## initially bare Si(111), with adatoms and rest atoms (2×2), after adsorbing 2.6 Cl per nm², removal of one surface atom as SiCl(g), 1.53 nm² cell
HSE06//r2SCAN+rVV10 results
remark: not checked against measurements; a rebuilt layer, which a real surface needn't reach; an upper bound
removal energy (at the easiest site found, with any ligands taken from the surface): 4.53 eV

## H-terminated Ge(111) surface, one H atop each top Ge atom, after F substitution of 0.8 H nm⁻², removal of one surface atom as GeF(g), 1.25 nm^2 surface supercell
RPBE//r2SCAN+rVV10 results
remark: not checked against measurements; an upper bound
removal energy (at the easiest site found, with any ligands taken from the surface): 3.46 eV

## initially bare diamond(100), with symmetric dimers (2×1), after adsorbing 4.0 Cl per nm², removal of one surface atom as CCl4(g), 1.01 nm² cell
RPBE//r2SCAN+rVV10 results
remark: not checked against measurements; an upper bound; its electronic state is in doubt; r2SCAN+rVV10's magnetism here may be an artefact
removal energy (at the easiest site found, with any ligands taken from the surface): 8.35 eV

## 4H-SiC(0001), with one H on each top Si atom, after adsorbing 6.1 HF per nm², removal of one surface atom as SiF4(g), 0.98 nm² cell
r2SCAN+rVV10 results
remark: not checked against measurements; a rebuilt layer, which a real surface needn't reach; an upper bound; on the hexagonally stacked one of this polytype's two terraces
removal energy (at the easiest site found, with any ligands taken from the surface): 2.82 eV

## initially bare Si₀.₅Ge₀.₅(100)-p(2×2) with buckled dimers after adsorption of 6.5 Cl per nm², removal of one surface atom as SiCl4(g), 1.23 nm^2 surface supercell
RPBE//r2SCAN+rVV10 results
remark: not checked against measurements; an upper bound; one random arrangement of the alloy
removal energy (at the easiest site found, with any ligands taken from the surface): 1.58 eV

## I-covered InP(110) at a coverage of 8.2 I atoms/nm², starting from the clean surface, removal of one surface atom as InI3(g), 1.47 nm^2 surface supercell
r2SCAN+rVV10 results
remark: not checked against measurements; a rebuilt layer, which a real surface needn't reach; an upper bound
removal energy (at the easiest site found, with any ligands taken from the surface): 0.88 eV